Calculated properties

SevenNet-0 (machine-learned potential) predicts that Tl$_{2}$LiYI$_{6}$ (Fm$\bar{3}$m) (remark: without LO-TO splitting) has a highest Γ-point phonon frequency of 157 cm⁻¹.
PET-MAD-S 1.6 (machine-learned potential) gives PbZn$_{3}$Se$_{2}$STe (Cm) (on the lattice of CdZn3Se2STe) (remark: without LO-TO splitting) a highest Γ-point phonon frequency of 285 cm⁻¹.
PBEsol gives YNi4Sn (Cmmm) (remark: without LO-TO splitting) a highest Γ-point phonon frequency of 319 cm⁻¹.
PBEsol gives LiScSTe (Cc) (remark: without LO-TO splitting) a highest Γ-point phonon frequency of 349 cm⁻¹.
r2SCAN gives BaSeBr (Immm) (-3% uniaxial strain along [010]) (remark: without LO-TO splitting) a highest Γ-point phonon frequency of 272 cm⁻¹.
PBEsol predicts that Mg$_{2}$Y$_{3}$Hf (P4/mmm) (remark: without LO-TO splitting) has a highest Γ-point phonon frequency of 223 cm⁻¹.
PBEsol gives Zr$_{2}$GaAl$_{3}$ (R$\bar{3}$m) (remark: without LO-TO splitting) a highest Γ-point phonon frequency of 467 cm⁻¹.
PET-MAD-S 1.6 (machine-learned potential) gives W4Nb3Mo (Cm) (remark: without LO-TO splitting) a highest Γ-point phonon frequency of 231 cm⁻¹.